First-principles data

Formula	Symmetry	Case	Functional	Result	experiment
MnCl$_2$	C2/m, #12	uniaxial [100] strain of +2%, laterally clamped	rev-vdW-DF2	average nearest-neighbor distance 2.523 Å; shortest Cl nearest-neighbour distance 2.523 Å; distance from chlorine to the furthest atom in its first coordination sphere 2.555 Å	-
ordered Cd$_{0.8}$Hg$_{0.2}$Te	R3m, #160	+1.6% (0001) biaxial strain, out-of-plane dimension fixed	PBEsol	average nearest-neighbor distance 2.836 Å; shortest Cd nearest-neighbour distance 2.833 Å; distance from cadmium to the furthest atom in its first coordination sphere 2.847 Å	-
MoSeTe	-	sheet	PBEsol	average nearest-neighbor distance 2.579 Å; thickness between the outermost atoms 3.656 Å; cell length a 3.382 Å; lattice parameter b 5.838 Å; ⟨d⟩ from the Mo site to its 8 NNs 2.780 Å	-
SrPbTi$_2$O$_6$	I4mm, #107	uniaxial [001] strain of -2.25%, laterally clamped	PBEsol	average nearest-neighbor distance 2.047 Å	-
HfMoO$_5$	Pm, #6	+3% (001) biaxial strain, out-of-plane dimension fixed	PBE	average nearest-neighbor distance 1.904 Å; shortest Hf nearest-neighbour distance 1.998 Å; distance from hafnium to the furthest atom in its first coordination sphere 2.414 Å	-
Y$_6$NiI$_{10}$	P-1, #2	uniaxial [001] strain of +1.5%, laterally clamped	PBEsol	average nearest-neighbor distance 2.893 Å; shortest Y nearest-neighbour distance 2.632 Å; distance from yttrium to the furthest atom in its first coordination sphere 2.640 Å	-
Ti$_5$C$_2$N$_3$	R-3m, #166	lattice fixed to that of Hf$_5$C$_2$N$_3$	PBE	average nearest-neighbor distance 2.270 Å; ⟨d⟩ from the Ti site to its 6 NNs 2.292 Å	-
CoAl	Cm	+2% biaxial strain in the (010) plane, other dimensions held	PBEsol	average nearest-neighbor distance 2.459 Å; shortest Co nearest-neighbour distance 2.439 Å; distance from cobalt to the furthest atom in its first coordination sphere 2.926 Å	-
TiGe	P6$_3$/mmc, #194	lattice fixed to that of SnGe	PBE	average nearest-neighbor distance 2.930 Å; ⟨d⟩ from the Ti site to its 6 NNs 2.930 Å	-
ordered PtPdGe$_{0.5}$Si$_{1.5}$	Pm, #6	-2.4% (001) biaxial strain, out-of-plane dimension fixed	PBEsol	average nearest-neighbor distance 2.409 Å; shortest Ge nearest-neighbour distance 2.453 Å; distance from germanium to the furthest atom in its first coordination sphere 2.782 Å	-
ordered Mg$_{0.5}$Cd$_{0.25}$Zn$_{0.25}$O	Pm, #6	+1.6% (001) biaxial strain, out-of-plane dimension fixed	PBE	average nearest-neighbor distance 2.032 Å; shortest Zn nearest-neighbour distance 2.004 Å; distance from zinc to the furthest atom in its first coordination sphere 2.065 Å	-
TiNb$_2$N$_3$	I4/mmm, #139	uniaxial [110] strain of +2%, laterally clamped	PBE	average nearest-neighbor distance 2.150 Å; shortest N nearest-neighbour distance 2.114 Å; distance from nitrogen to the furthest atom in its first coordination sphere 2.233 Å	-
GeSi$_2$N$_4$	P2$_1$/m, #11	+1% (010) biaxial strain, out-of-plane dimension fixed	PBEsol	average nearest-neighbor distance 1.760 Å; shortest Si nearest-neighbour distance 1.745 Å; distance from silicon to the furthest atom in its first coordination sphere 1.761 Å	-
ordered Sn$_{0.4}$Si$_{0.6}$	Cm, #8	+2% (001) biaxial strain, out-of-plane dimension fixed	PBEsol	average nearest-neighbor distance 2.494 Å; shortest Sn nearest-neighbour distance 2.600 Å; distance from tin to the furthest atom in its first coordination sphere 2.849 Å	-
ordered SnS$_{1.5}$Te$_{0.5}$	R-3m, #166	uniaxial [11-20] strain of +2%, laterally clamped	PBEsol	average nearest-neighbor distance 2.642 Å; shortest S nearest-neighbour distance 2.577 Å; distance from sulfur to the furthest atom in its first coordination sphere 2.623 Å	-
β-HgS	F-43m	-	r2SCAN	average nearest-neighbor distance 2.567 Å; cell length a 5.929 Å; ⟨d⟩ from the S site to its 4 NNs 2.567 Å	a = 5.85 Å (zincblende, 300 K)
NiPt	R-3m, #166	lattice fixed to that of IrPt	LDA	average nearest-neighbor distance 2.721 Å; ⟨d⟩ from the Ni site to its 12 NNs 2.731 Å	-
MgBeZn2S4	R3m	+2.4% uniaxial strain along [1-100], other dimensions held	PBEsol	average nearest-neighbor distance 2.261 Å; shortest Be nearest-neighbour distance 2.084 Å; distance from beryllium to the furthest atom in its first coordination sphere 2.309 Å	-
Dion–Jacobson layered perovskite CsLaNb$_2$O$_7$	-	uniaxial [001] strain of +2.25%, laterally clamped	PBEsol	average nearest-neighbor distance 2.108 Å; shortest La nearest-neighbour distance 2.675 Å; distance from lanthanum to the furthest atom in its first coordination sphere 2.743 Å	-
Ru$_2$PtPd$_2$Ni$_3$	Pmm2, #25	lattice fixed to that of Fe$_2$PtPd$_2$Ni$_3$	PBEsol	average nearest-neighbor distance 2.565 Å; ⟨d⟩ from the Ru site to its 12 NNs 2.601 Å	-
InSbSe$_2$	P3m1, #156	lattice fixed to that of AuSbSe$_2$	PBE	average nearest-neighbor distance 2.730 Å; ⟨d⟩ from the In site to its 4 NNs 2.798 Å	-
PbHfO$_3$	P4mm, #99	uniaxial [001] strain of +1.6%, laterally clamped	PBEsol	average nearest-neighbor distance 2.132 Å; shortest O nearest-neighbour distance 1.977 Å; distance from oxygen to the furthest atom in its first coordination sphere 2.269 Å	-
cubic ZnS	-	shear strain of +3.6% between the [001] and [110] directions	PBEsol	average nearest-neighbor distance 2.310 Å; shortest Zn nearest-neighbour distance 2.310 Å; distance from zinc to the furthest atom in its first coordination sphere 2.330 Å	-
Cs2Pd3Se4	Fddd	on the lattice of Rb2Pd3Se4	PBEsol	average nearest-neighbor distance 2.699 Å; ⟨d⟩ from the Cs site to its 17 NNs 3.792 Å	-
Hf$_4$AlC$_3$	P6$_3$/mmc, #194	lattice fixed to that of Nb$_4$AlC$_3$	PBE	average nearest-neighbor distance 2.277 Å; average distance from the Hf site to its first coordination shell 2.230 Å	-
NbW$_2$CN$_2$	C2, #5	shear strain of +2.25% between the [100] and [010] directions	PBEsol	average nearest-neighbor distance 2.167 Å; shortest C nearest-neighbour distance 2.162 Å; distance from carbon to the furthest atom in its first coordination sphere 2.210 Å	-
GeSe$_2$	-	nanosheet, +3.2% equibiaxial in-plane strain	PBEsol	average nearest-neighbor distance 2.587 Å; thickness between the outermost atoms 2.961 Å; shortest Se nearest-neighbour distance 2.587 Å; distance from selenium to the furthest atom in its first coordination sphere 2.587 Å	-
PbZnSSe	P3m1, #156	uniaxial [0001] strain of +3%, laterally clamped	rev-vdW-DF2	average nearest-neighbor distance 2.591 Å; shortest Se nearest-neighbour distance 2.831 Å; distance from selenium to the furthest atom in its first coordination sphere 3.273 Å	-
LiCdSn	P6$_3$/mmc, #194	lattice fixed to that of LiAuSn	PBE	average nearest-neighbor distance 2.850 Å; ⟨d⟩ from the Cd site to its 11 NNs 3.018 Å	-
Ge2S3Se	-	sheet	r2SCAN	average nearest-neighbor distance 2.427 Å; thickness between the outermost atoms 2.898 Å; cell length a 3.468 Å; lattice parameter b 5.992 Å; ⟨d⟩ from the Ge site to its 6 NNs 2.445 Å	-
CsLaCl$_4$	R-3m, #166	lattice fixed to that of CsLuCl$_4$	PBEsol	average nearest-neighbor distance 2.865 Å; ⟨d⟩ from the La site to its 8 NNs 2.851 Å	-
ordered GaSe$_{0.5}$S$_{0.5}$	R3m, #160	-	PBE+D3(BJ)	average nearest-neighbor distance 2.419 Å; cell length a 3.696 Å; ⟨d⟩ from the Ga site to its 4 NNs 2.429 Å	-